Compound; Symmetry; Functional; Calculated largest eigenvalue gap in the neighborhood of the Fermi level [eV]; Calculated energy gap between occupied and unoccupied states [eV]
NaBeAs; P6_3/mmc; r2SCANh; 2.158; 2.158